Compound; Symmetry; System; Functional; Remark; Result
polar orthorhombic (Pca21) HfO2 with Y on 12.5% of the cation sites and compensating vacancies on 3.12% of the O sites; -; (111) film at +2% biaxial strain, one quasi-random Hf28Y4O62 cell, uniform polarization reversal with oxygen crossing the cation planes, through Pbcm; r2SCAN; "the same calculation in r2SCAN+rVV10 missed its lab check; real films switch at far lower fields"; "intrinsic coercive field from the path's steepest slope (forward) 22.6 MV/cm; intrinsic coercive field from the path's steepest slope (backward) 30.2 MV/cm"
reaction (CH3)2NNH2* → N(CH3)2* + NH2* on Rh(111) precovered with 1.9 (MeCp) per nm²; -; in-plane cell area 1.57 nm²; harmonic transition-state theory on RPBE//rev-vdW-DF2; "any barrier to entering the layer is left out; may be too fast, as any rise to the separated fragments isn't counted"; log10 of the reaction probability per collision from the gas (300 °C, if the layer doesn't block it) -11.1
intermediate of the gas-phase ligand exchange PtH(CH3)(cod) + AlH3 → PtH2(cod) + AlH2(CH3); -; "singlet, with both the old and the new bonds; cod: 1,5-cyclooctadiene"; ωB97X-D3(BJ); -; "Pt-C distance (bond that the reaction breaks) 2.34 Å; Pt-C Mayer bond order (bond that the reaction breaks) 0.44; Al-H distance (bond that the reaction breaks) 1.83 Å; Al-H Mayer bond order (bond that the reaction breaks) 0.38; Pt-H distance (bond that the reaction forms) 1.72 Å; Pt-H Mayer bond order (bond that the reaction forms) 0.50"
Zn_5 cluster on hydroxylated α-Al2O3(0001) with 15.3 bridging OH groups per nm²; -; most stable configuration found, no reaction with the surface; PBEsol; the same calculation in r2SCAN+rVV10 missed its lab check; "binding energy per atom against isolated adatoms (positive if bound) 0.39 eV; energy to detach one atom as an isolated adatom 0.38 eV; energy per atom relative to the bulk metal 1.05 eV; binding energy per atom against free atoms (positive if bound) 0.53 eV; energy to split into adsorbed clusters of 3 and 2 atoms 1.25 eV"
antipolar orthorhombic (Pbca) ZrO2 doped with 3.12 cat.% Zn, charge-compensated by oxygen vacancies on 1.56% of the O sites; -; ε_xx = ε_yy = 0% referred to the polar phase's (111) plane, this phase's own lowest-energy orientation, one SQS realization, Zr31ZnO63; HSE06 on r2SCAN+rVV10 geometries; not checked against measurements; "highest filled level relative to the polar Pca21 film's (aligned at the anions) -0.11 eV; lowest empty level relative to the polar Pca21 film's (aligned at the anions) -0.05 eV"
wurtzite ZnO; P6_3mc; S on the O site adjacent to the Zn self-interstitial, global-minimum configuration found for each charge state; HSE06; not checked against measurements; "change in formation energy at a hydrostatic volume change of -1.5% (charge +2, Fermi level at the valence band top) 364 meV; change in formation energy at a hydrostatic volume change of +1.5% (charge +2, Fermi level at the valence band top) -357 meV; change in formation energy at -2% biaxial strain in the (001) plane (charge +2, Fermi level at the valence band top) 564 meV; change in formation energy at +2% biaxial strain in the (001) plane (charge +2, Fermi level at the valence band top) -565 meV; change in formation energy at -1% strain under uniaxial stress along [100] in the most favourable orientation (charge +2, Fermi level at the valence band top) 110 meV; change in formation energy at +1% strain under uniaxial stress along [100] in the most favourable orientation (charge +2, Fermi level at the valence band top) -51 meV"
non-crystalline In-Ga oxide of metal composition In:Ga = 1:5; -; "O atom (bonded to 3 Ga; 3.12 Å from the defect) at an O vacancy holding one H (charge -1; as H on metal; the missing O was bonded to 1 In and 2 Ga; nearest metals Ga at 1.3 Å, Ga at 2.0 Å, In at 2.2 Å, Ga at 3.5 Å and Ga at 3.6 Å)"; HSE06 on r2SCAN geometries; "such values missed their lab check; a learned potential made the glass; metals trap two of the electrons, and in HSE06 such forms are almost never as stable as charge +1"; quadrupole coupling C_Q of ¹⁷O 4.82 MHz
Cu; Fm-3m; Al-Co pair (Al on Cu's site and Co on Cu's site), 108-site supercell, 2.55 Å apart, on lattice sites 2.53 Å apart, sharing 4 host neighbours; PBEsol on rescaled r2SCAN geometries; the same calculation in r2SCAN missed its lab check on indium's pairs in Cu and Ag; binding energy (positive if they attract) 0.142 eV
amorphous phase of In-Ga-Zn-O with 1:4:1 cation stoichiometry; -; O atom (bonded to 1 In and 2 Ga at 1.86 to 2.18 Å), quenched structure 8, no defects; r2SCAN with semicore states; "such values missed their lab check; a learned potential made the glass; the sign means little, as η is near 1"; quadrupole coupling C_Q of ¹⁷O 4.58 MHz
dissociation of adsorbed Si2H6 into 2 adsorbed SiH3 on Ir(111) at an acac precoverage of 3.1 nm⁻²; -; 1.61 nm² cell, acac: acetylacetonate; rev-vdW-DF2; "this method missed its lab check on clean surfaces' barriers; the layer has a lower arrangement that the search missed; the layer rearranges into a higher form than its reference, and a lower one may exist; the search may have missed a lower arrangement of the layer; the path may rise further; any barrier to entering the layer is left out; only an estimate, as no saddle converged"; energy of the transition state relative to the gas-phase reactant 0.25 eV
an O vacancy with added S near the interface of amorphous La2O3 on amorphous SiO2; -; 1.8 Å into the amorphous La2O3 from interface 1; TASK; "one site in one model; a metastable level in HSE06; the glass itself may hold the carrier; includes a wider rearrangement of the stack; its depth differs with its charge; a broken-symmetry spin state; the same calculation in HSE06 missed its lab check"; transition level above valence band of amorphous La2O3 (-1/-2) 4.42 eV
the aqueous cleavage of the Si-O bond of SiF3-OSiH3 (a cluster model of SiO2) by HF2⁻; -; 2 further explicit waters, etchant at 1 mol/L, associative path; ωB97M-V/C-PCM//B3LYP-D4; this method missed its lab check; "Gibbs energy of the fourth transition state relative to the separated reactants (Si-O breaks, 25 °C) -22.7 kJ/mol; Gibbs energy of the product complex relative to the separated reactants (25 °C) -40.5 kJ/mol"